{"compound": "Ba2CN2BrCl", "space_group": "Cm", "method": "r²SCAN", "highest zone-center phonon frequency of the computed cell [1/cm]": 2007, "ΔH_mix relative to Ba2CN2Br2 (C2/m) and Ba2CN2Cl2 (C2/m) [meV per atom]": 5.633}
{"compound": "Nb2SrCa2BaO9", "space_group": "P-3m1", "method": "GGA-PBEsol", "highest zone-center phonon frequency of the computed cell [1/cm]": 863.0}
{"compound": "SrBaNa2As2", "space_group": "P-4m2", "method": "GGA-PBEsol", "highest zone-center phonon frequency of the computed cell [1/cm]": 176.7, "ΔH_mix relative to NaSrAs (F-43m) and NaBaAs (F-43m) [meV per atom]": 5.201}
{"compound": "IrNaSeS", "space_group": "Cm", "method": "r²SCAN", "highest zone-center phonon frequency of the computed cell [1/cm]": 313.1, "ΔH_mix relative to NaIrS2 (R-3m) and NaIrSe2 (R-3m) [meV per atom]": 9.708}
{"compound": "PtNiCoFe", "space_group": "Pmmm", "method": "EAM (force field)", "highest zone-center phonon frequency of the computed cell [1/cm]": 277.9, "ΔH_mix relative to FeCoNi2 (P4/mmm) and FeCoPt2 (P4/mmm) [meV per atom]": -24.12}
{"compound": "Al3Ga5C2O8", "space_group": "P1", "method": "r²SCAN", "highest zone-center phonon frequency of the computed cell [1/cm]": 879.8, "ΔH_mix relative to Al4CO4 (Cmc21) and Ga4CO4 (Cmc21) [meV per atom]": -3.067}
{"compound": "Li3RhO4", "space_group": "Cmmm", "system": "-2% biaxial strain in the (010) plane", "method": "HSE", "highest zone-center phonon frequency of the computed cell [1/cm]": 715.0, "highest spin magnetic moment among all atomic sites [Bohr magnetons]": 0.982, "strain energy E_s [meV per atom]": 3.966, "average in-plane normal stress (+ tensile, − compressive) [GPa]": -3.773}
{"compound": "SnPb2STe2", "space_group": "Imm2", "method": "rev-vdW-DF2", "highest zone-center phonon frequency of the computed cell [1/cm]": 161.9}
{"compound": "VNb3O10", "space_group": "Pm", "method": "MACE-MPA-0+D3(BJ) (machine-learned potential)", "highest zone-center phonon frequency of the computed cell [1/cm]": 914.2}
{"compound": "NiRuWNb", "space_group": "P-1", "method": "SevenNet-l3i5 (machine-learned potential)", "highest zone-center phonon frequency of the computed cell [1/cm]": 199.2}
{"compound": "GdCoGe3", "space_group": "Fmm2", "method": "MACE-MPA-0 (machine-learned potential)", "highest zone-center phonon frequency of the computed cell [1/cm]": 300.8}
{"compound": "GaIn2Sc3", "space_group": "P4/mmm", "method": "PET-MAD-S 1.6 (machine-learned potential)", "highest zone-center phonon frequency of the computed cell [1/cm]": 242.5}
{"compound": "AuCNS", "space_group": "Pnnm", "method": "HSE", "highest zone-center phonon frequency of the computed cell [1/cm]": 2264}
{"compound": "FeCaOS", "space_group": "P2_1", "system": "-1.2% biaxial strain in the (100) plane", "method": "r²SCAN", "highest zone-center phonon frequency of the computed cell [1/cm]": 590.7, "highest spin magnetic moment among all atomic sites [Bohr magnetons]": 3.145, "strain energy E_s [meV per atom]": 2.160, "average in-plane normal stress (+ tensile, − compressive) [GPa]": -1.648}
{"compound": "CsBaBi", "space_group": "P4/nmm", "method": "PET-OMAD-S (machine-learned potential)", "highest zone-center phonon frequency of the computed cell [1/cm]": 105.1}
{"compound": "SnGe5N8", "space_group": "Pm", "method": "r²SCAN", "highest zone-center phonon frequency of the computed cell [1/cm]": 948.1}